Formula	Space group	System	Theory	Remark	Result
amorphous SiO2 with 4.1 OH per nm²	-	reaction O-H* + O-GeI3* → (O)2GeI2* + HI (later ligand exchange; following O-H* + GeI4 → O-GeI3* + HI; the grafted Ge is bonded to one O of the surface), 1.45 nm² cell	r²SCAN+rVV10	one patch of a glass that a learned potential made	QTAIM (Bader) charge of the reacting O atom at the transition state -1.41 e; QTAIM (Bader) charge of the reacting H atom at the transition state 0.56 e; QTAIM (Bader) charge of the reacting Ge atom at the transition state 1.63 e; QTAIM (Bader) charge of the reacting I atom at the transition state -0.57 e
β-Si3N4(0001) slab with 6.0 NH2 and 6.0 NH surface sites per nm²	-	reaction N-GaEt2* + NH3 + NH3 → N-GaEt(NH2)* + C2H6 + NH3 (co-reactant's ligand exchange; following N-H* + GaEt3 → N-GaEt2* + C2H6; the grafted Ga is bonded to one N and one NH2 of the surface), 1.50 nm² cell	r²SCAN+rVV10	other bonds change too	length of the newly formed Ga–N bond in the product 1.83 Å
MgZnO2 (Pmc21) with Ga replacing 12.5% of the Mg atoms, i.e. 2.6×10²¹ Ga atoms per cm³	-	ordered alloy, periodic array of neutral dopants, at the undoped r2SCAN lattice, no spin-orbit coupling	LAK on r²SCAN geometries	the same calculation in HSE06 missed its lab check	rigid-band optical effective mass of the undoped host along the a axis at the same electron density 0.587 mₑ; electron optical effective mass along b from the rigid bands of the pristine host at equal carrier density 0.606 mₑ; Drude effective mass in the c direction of the dopant-free host with the same number of electrons in rigid bands 0.596 mₑ
reaction CH3OH* → CH3* + OH* on Mo(110) precovered with 1.1 PhMe per nm²	-	1.75 nm² cell	harmonic transition-state theory on optB88-vdW//rev-vdW-DF2	the same calculation in rev-vdW-DF2 missed its lab check on clean surfaces' barriers	log₁₀ of the forward rate constant kf (s⁻¹) at 200 °C 5.1; log₁₀ of the forward rate constant kf (s⁻¹) at 300 °C 6.6; log₁₀ of the forward rate constant kf (s⁻¹) at 400 °C 7.6; log10 of the reverse rate constant in s⁻¹ at 300 °C, per site at unit coverages -10.1
a-InZnO (In:Zn = 5:1)	-	O atom (bonded to 4 In; 3.95 Å from the defect) at an O vacancy (charge 0; the missing O was bonded to 3 In; nearest metals In at 1.7 Å, In at 1.8 Å, In at 2.1 Å, In at 3.5 Å and In at 3.8 Å)	LAK on r²SCAN geometries	such values missed their lab check; a learned potential made the glass; it may ionize in a larger cell	¹⁷O quadrupole coupling constant (C_Q) 1.56 MHz
AuSn	P6_3/mmc	brittle cleavage parallel to the (0001) crystallographic plane, NiAs-type structure, cut between atomic planes 1.40 Å apart, with Sn outermost on one side and Au on the other	r²SCAN	-	cohesive stress at a rigid separation of 1.4 Å 7.25 GPa; cohesive stress at a rigid separation of 1.9 Å 4.63 GPa; cohesive stress at a rigid separation of 2.6 Å 2.20 GPa; cohesive stress at a rigid separation of 3.6 Å 0.62 GPa
a-InZnO (In:Zn = 2:1)	-	In atom (neighbours O at 2.06, 2.12, 2.16, 2.29 and 2.38 Å; H at 1.87 Å; nearest metal In at 3.23 Å; 1.87 Å from the defect) at an O vacancy holding one H (charge +1; as H on metal; the missing O was bonded to 4 In; nearest metals In at 1.9 Å, In at 2.1 Å, In at 2.4 Å, In at 2.6 Å and In at 3.3 Å)	LAK on r²SCAN geometries	such values missed their lab check, which had only other elements; a learned potential made the glass	C_Q (e²qQ/h) of ¹¹⁵In -217 MHz; quadrupolar asymmetry parameter ηQ 0.41
a-GaZnO (Ga:Zn = 1:5)	-	O atom (bonded to 1 Ga and 3 Zn; 2.72 Å from the defect) at interstitial H (charge -1; as H on metal; nearest metals Zn at 1.7 Å, Zn at 2.0 Å, Zn at 2.4 Å, Zn at 2.5 Å and Zn at 2.9 Å)	r²SCAN	not checked against measurements; a learned potential made the glass; usually not the lowest form at this charge; without the cell's charged background, about 0.2 eV higher per unit of positive charge; with the core hole its sign may differ	O 1s binding energy shift in the initial-state approximation, relative to the O mean in the pristine film 0.43 eV; initial-state ΔBE(O 1s) vs. the same atom without the defect -0.18 eV
the reaction Al(CH3)3F* + ZrF3* → Al(CH3)2F* + Zr(CH3)F3* on Al-terminated D023-ZrAl3(110)	-	-	harmonic transition-state theory on optB88-vdW//rev-vdW-DF2	the same calculation in rev-vdW-DF2 missed its lab check on barriers; the saddle is only one stage's, and another may be higher; DFT didn't follow the whole path	log10 of the forward rate constant in s⁻¹ at 200 °C, per site at unit coverages 9.3; log10 of the forward rate constant in s⁻¹ at 300 °C, per site at unit coverages 10.0; log10 of the forward rate constant in s⁻¹ at 400 °C, per site at unit coverages 10.5; log10 of the reverse rate constant in s⁻¹ at 300 °C, per site at unit coverages 3.0
CTa2	P-3m1	Sn solute, rich limits set by the pure elements or spontaneous vacancies, ignoring other compounds	r²SCAN	not checked against measurements	Q_int (equilibrium, Ta-rich, from the most stable site) 8.78 eV; Q_int (equilibrium, C-rich, from the most stable site) 9.88 eV
GaAl3P4	P-43m	Ba on Ga's site, an ordered alloy, with the pure elements as reservoirs	r²SCAN with HSE06 band edges	not converged with the cell's size; not checked against measurements	defect formation energy E^f for a mid-gap Fermi level 2.10 eV; preferred defect charge q with the electron chemical potential at mid-gap -1 e
wurtzite-structured AlN(0001) thin film with ruthenium (0001) top and bottom electrodes shorted together	-	8 cation planes thick, hcp Ru strained to fit the film, abrupt single-domain model, with 1/3 H added for each outermost cation at its top interface, polarized away from the top interface	r²SCAN+rVV10	not checked against measurements	P⊥(mid-film)/P⊥(bulk) 100 %
Ru	P6_3/mmc	isolated 2.99 nm thick (0001) slab, 14 atomic layers, with 7.9 H atoms/nm² adsorbed in an ordered layer on the top face, 300 K, current along [11-20]	PBEsol on rescaled r²SCAN geometries	not checked against measurements	Sharvin conductance per unit width 53.9 G₀/nm; specific ballistic conductance Gb/A 1.41 ×10¹⁵ S/m²; ratio of ballistic conductance per cross-sectional area to that of the bulk 0.958; conductivity normalised by its bulk value at the same constant τ 0.793; ballistic conductance relative to the clean film along the same crystal direction 0.931
diffusion of Zn along the Cu(111)–Ru(0001) coincidence boundary	-	matched at 13:12 surface cells, rotated by 16.1°, Ru strained by -2.7% and -2.7%	PBEsol	the same calculation in r2SCAN missed its lab check; an idealized interface	Arrhenius activation energy for diffusion along [-101], including any point-defect formation term 1.66 eV; Arrhenius activation energy for diffusion along [1-21], including any point-defect formation term 1.66 eV; activation energy in the easiest direction minus the bulk value -0.35 eV; difference between grain-boundary and bulk activation energies plus segregation energy (lowest-barrier direction) -0.47 eV
single Si adatom on one-layer MoSe2	-	-	r²SCAN+rVV10	this method missed its lab check on barriers; the search for paths was incomplete; functionals disagree on its spin	Ea for hopping along the fast-diffusion direction 0.204 eV
clean AlN(10-10)	-	reaction SiH4(g) → SiH3* + H* (dissociative adsorption; SiH3 goes to the Al atom and H to the N atom) at two top atoms that face each other across a trough (bare Al and bare N), 1.23 nm² cell	transition-state theory on r²SCAN+rVV10	this method missed its lab check on barriers	log10 of the number of barrier crossings per second per free site from the gas at 1 Torr, 1100 °C 3.3; log10 of the number of barrier crossings per second per free site from the gas at 1 Torr, 1350 °C 3.4; log10 of the number of barrier crossings per second per free site from the gas at 1 Torr, 1600 °C 3.6; log k (base 10, s⁻¹) referenced to the adsorbed state, T = 1100 °C 10.6; log k (base 10, s⁻¹) referenced to the adsorbed state, T = 1350 °C 10.9; log k (base 10, s⁻¹) referenced to the adsorbed state, T = 1600 °C 11.1